We ran PBEsol ΔSCF on HSE06 geometries on an N atom (bonded to 4 Si at 1.78 to 1.96 Å; 2.1 Å from the defect's centre; 4.1 Å into the amorphous Si3N4 from the interface at the N face (000-1) of Al0.25Ga0.75N) at an N vacancy (charge +3; 4.0 Å into the amorphous Si3N4 from the interface at the N face (000-1) of Al0.25Ga0.75N) in a stack of Si3N4 on the polar faces of Al0.25Ga0.75N (remark: atoms' shifts narrowly missed their lab check; one small model of the interface; includes this model's interface dipole) and found that its core-level N 1s binding-energy shift (relative to the mean line inside the Al0.25Ga0.75N without the defect) is 2.39 eV, its initial-state part of the N 1s shift (relative to the mean line inside the Al0.25Ga0.75N without the defect) is 1.90 eV and its final-state (screening) part of the N 1s shift (relative to the mean line inside the Al0.25Ga0.75N without the defect) is 0.49 eV.

We ran DD-r2SCAN on the Cd-O pair (CdGa–OP) in zinc-blende GaP (lowest-energy configuration for each charge state) (remark: not checked against measurements) and found that its lowest principal value of the elastic dipole (positive if it expands the crystal) (charge 0) is -5.8 eV, its middle principal value of the elastic dipole (positive if it expands the crystal) (charge 0) is -5.8 eV and its highest principal value of the elastic dipole (positive if it expands the crystal) (charge 0) is -3.1 eV.

We ran RPBE on Mo occupying the Al sublattice at the Σ9 (221)[1$\bar{1}$0] symmetric tilt boundary of CsCl-structured NiAl (1.35 solute atoms/nm²) (remark: not checked against measurements; a lower structure may exist) and found that its segregation energy from the same sort of site in bulk NiAl (negative if bound) (most stable site) is -0.77 eV.

We ran LC-ωPBE-D3(BJ)/SMD//B3LYP-D4 on Si–H oxidation in Si(SiH$_{3}$)$_{3}$–H (Si cluster model) by H$_{2}$O$_{2}$(aq) (3 extra explicit waters, c(etchant) = 1 mol/L, oxidation in one step) (remark: this method missed its lab check; the change with temperature is unreliable) and found that its log10 of the Eyring rate per bond in s⁻¹ (80 °C, 1 mol/L of etchant) is -13.3.

We ran rev-vdW-DF2 on r2SCAN+rVV10 geometries on single V atom on free-standing graphene with a six-atom vacancy (one ring removed) whose 6 edge atoms are each terminated by one F (remark: the same calculation in r2SCAN+rVV10 missed its lab check) and found that its energy relative to the free atom (at the transition state for passing through) is -1.28 eV and its energy relative to an adatom on the pristine sheet (at the transition state for passing through) is -0.02 eV.

When the reaction O-H* + PCl3 → O-PCl2* + HCl (first ligand exchange) on hydroxylated α-Al$_{2}$O$_{3}$(0001) with 15.3 bridging OH per nm² (simulation cell of area 1.37 nm²) is calculated with RPBE//r2SCAN+rVV10 (remark: r2SCAN+rVV10 missed its lab check on barriers), the activation barrier (from the adsorbed state) is 0.88 eV, the transition-state energy (relative to the separated reactants) is 1.09 eV, the reverse barrier (from the adsorbed products) is 0.93 eV and the overall barrier (largest rise from any state to a later one, desorption included) is 1.09 eV.

When the H-abstraction step Mo((CH$_{3}$)$_{3}$CN)2(N(CH$_{3}$)$_{2}$)2* → Mo((CH$_{3}$)$_{3}$CN)2(CH$_{3}$NCH$_{2}$)(N(CH$_{3}$)$_{2}$)* + H* on Mo(110) with a CN precoverage of 4.6 per nm² (A = 1.75 nm²) is calculated with harmonic transition-state theory on r2SCAN+rVV10//rev-vdW-DF2 (remark: the same calculation in rev-vdW-DF2 missed its lab check on clean surfaces' barriers; the layer rearranges into a higher form than its reference, and a lower one may exist; the surface itself rearranges), the log10 of the backward rate constant in s⁻¹ (300 °C, per site at unit coverages) is 1.5.

We ran HSE on wurtzite ZnO doped with Na on 8.33% of cation sites and charge-compensated by vacancies on 4.17% of the O sites (zero stress, one Zn$_{44}$Na$_{4}$O$_{46}$ special quasirandom structure (SQS), single-domain) (remark: not checked against measurements) and found that its piezoelectric constant e33 is 1.03 C/m², its piezoelectric constant e31 is -0.48 C/m², its piezoelectric constant e15 is -0.39 C/m² and its piezoelectric constant e31,f of a clamped film is -0.96 C/m².